{"compound": "Cl atom loss from gas-phase SiFClBrI⁻ to give SiFBrI⁻", "method": "ωB97M-V//ωB97X-D3(BJ)", "remark": "not checked against measurements", "energy change on dissociation at 0 K [eV]": 2.75}
{"compound": "4H-silicon carbide", "system": "interstitial C next to an Al-for-Si substitution (C_i–Al_Si), 4H polytype, charge 0, spin 1/2, on the quasi-cubic site of Si, about Cs symmetry, nucleus: Si with 4 C at 1.85 to 1.90 Å, 4.54 Å from the atom with the most spin, mean of 2 alike", "method": "HSE06", "integrated spin magnetization in the atom's Voronoi volume [electrons]": 0.005, "s-orbital spin population in the atom's PAW sphere [electrons]": 0.002, "p-orbital spin population in the atom's PAW sphere [electrons]": 0.003}
{"compound": "silicon (Si)", "system": "interstitial Ag atom (Ag_i)", "method": "r²SCAN with HSE06 band edges + a hydrogenic model with r²SCAN's band mass", "remark": "a lower state may be missing; less sure for a partly filled d or f shell", "E(1+/0) - E_VBM [eV]": 1.11, "donor ionization energy (1+/0) [eV]": 0.03}
{"compound": "amorphous In-Ga-Zn-O (In:Ga:Zn = 1:1:4)", "system": "In atom (bonded to 5 O at 2.07 to 2.22 Å), defect-free, melt-quenched sample 2", "method": "r2SCAN", "remark": "such values missed their lab check, which had only other elements; a learned potential made the glass", "¹¹⁵In quadrupolar coupling constant C_Q [MHz]": 196, "electric-field-gradient (EFG) asymmetry η": 0.09}
{"compound": "amorphous In-Ga-Zn-O (In:Ga:Zn = 2:1:2)", "system": "O atom (neighbours Zn at 1.95 Å (which has 4 O), In at 2.17 Å (5 O), In at 2.23 Å (6 O), In at 2.23 Å (4 O); 3.13 Å from the defect) at an O vacancy holding one H (charge 0; as H on metal; the missing O was bonded to 2 In and 1 Zn; nearest metals Zn at 1.8 Å, In at 2.1 Å, In at 2.4 Å, Zn at 2.9 Å and Ga at 3.6 Å)", "method": "LAK on r²SCAN geometries", "remark": "not checked against measurements; a learned potential made the glass; this form is never the stable one in HSE06", "one-third of the trace of the ¹⁷O hyperfine tensor [MHz]": -46.3, "principal ¹⁷O hyperfine coupling constant of smallest magnitude [MHz]": -35.0, "intermediate-magnitude principal component of the oxygen-17 hyperfine interaction [MHz]": -35.1, "principal ¹⁷O HFCC (largest in magnitude) [MHz]": -68.7}
{"compound": "ruthenium monosilicide (RuSi)", "space_group": "No. 221", "system": "B trapped at a vacancy of Ru, B coordinated by 2 Si and 4 Ru, host Si displaced from the lattice sites", "method": "r2SCAN", "energy quantum of the softest of the three localised boron vibrations with the host held fixed [meV]": 75, "second-lowest of the three local vibrational mode energies of B (host atoms fixed) [meV]": 77, "vibrational quantum hν of B in a rigid host (stiffest of three modes) [meV]": 99}
{"compound": "gas-phase reaction Hf(N(CH3)2)3Cp → Hf(N(CH3)2)3 + Cp", "method": "RPBE//PBE0-D3(BJ)", "remark": "not checked against measurements", "reaction enthalpy ΔrH at T = 298 K [kJ mol⁻¹]": 317.4}
{"compound": "In-terminated InP(001) capped with Al2O3", "system": "In atom (bonded to 3 O at 2.05 to 2.37 Å and 2 P at 2.61 to 2.82 Å; 0.2 Å into the InP from the interface) in a stack", "method": "HSE06 ΔSCF", "remark": "atoms' shifts narrowly missed their lab check; one small model of the interface", "ΔBE(In 3d) vs. the InP interior mean [eV]": 0.40}
{"compound": "ZnF2 (110) surface", "system": "reaction Zn(OCH3)* + F* → Zn vacancy + ZnF(OCH3)(g) at a top Zn atom (originally bonded to 5 F), 1.65 nm^2 surface supercell", "method": "r²SCAN+rVV10", "remark": "not checked against measurements", "E_des of the etch product [eV]": 4.36}
{"compound": "BN(a) → B(a) + N(a) dissociation step on the Mo(110) facet", "method": "r²SCAN+rVV10//rev-vdW-DF2", "remark": "not checked against measurements", "reaction energy at infinite separation of the adsorbed species [eV]": 0.40}
{"compound": "argon–chromium neutral-atom pair in isolation", "system": "lowest electronic state found, head-on collision, vs. center-of-mass energy", "method": "scalar-relativistic Hartree-Fock", "remark": "not checked against measurements", "distance of closest approach at 1000 eV [Å]": 0.479, "distance of closest approach at 3000 eV [Å]": 0.3179}
{"compound": "clean Si(001)-2×1 with its outermost two layers replaced by Ge", "system": "neutral In atom on Si's site, periodic surface cell, 2.36 nm²", "method": "r²SCAN+rVV10", "mean length of the In atom's bonds to the host (in the third atomic layer (between the dimer rows)) [Å]": 2.56, "mean length of the In atom's bonds to the host (in the fourth atomic layer (between the dimer rows)) [Å]": 2.55, "mean distance from indium in the sixth atomic layer to its bonded host neighbours [Å]": 2.53, "mean length of the In atom's bonds to the host (in the ninth atomic layer) [Å]": 2.53}
{"compound": "baddeleyite-type hafnia", "system": "O-site vacancy next to a Sn-for-Hf substitution (V_O–Sn_Hf), oxygen site having 3 hafnium neighbours, mean distance 2.08 Å, excess of spin-up over spin-down worth 1 μB at charge -1 and 0 μB at charge -2", "method": "HSE06", "remark": "such energies were too low in their lab check", "vertical absorption energy for exciting an electron from the defect at charge -2 to the conduction band [eV]": 1.39}
{"compound": "gaseous Ga(MeCp)Me2⁺", "system": "doublet, cation of: dimethyl(methylcyclopentadienyl)gallium", "method": "ωB97X-D3(BJ)", "ZPE correction [eV]": 4.969}
{"compound": "alpha-quartz germania", "system": "interstitial H atom next to an O-site vacancy (H_i–V_O), charge 0, spin 1/2, about C1 symmetry, nucleus: Ge with 3 O at 1.78 to 2.17 Å, 2.78 Å from the atom with the most spin", "method": "PBEsol on HSE06 geometries", "remark": "this charge is never the stable one; the isotropic part lacks core polarization", "isotropic ⁷³Ge hyperfine constant [MHz]": -574, "uniaxial part (A∥ − A_iso)/2 of the Ge-73 hyperfine tensor [MHz]": -2.71}
{"compound": "product adduct in the gas-phase ligand-exchange reaction of MoCl5 with AlH3 to give MoHCl4 and AlH2Cl", "system": "doublet state", "method": "ωB97X-V", "Mo–Al distance for the extra bond between the two reactants [Å]": 3.02, "bond order (Mayer) of the additional Mo···Al bonding interaction between the reactants": 0.27, "Mo–H distance for the extra bond between the two reactants [Å]": 1.72, "bond order (Mayer) of the additional Mo···H bonding interaction between the reactants": 0.65, "Cl–Al distance for the extra bond between the two reactants [Å]": 2.19, "bond order (Mayer) of the additional Cl···Al bonding interaction between the reactants": 0.82}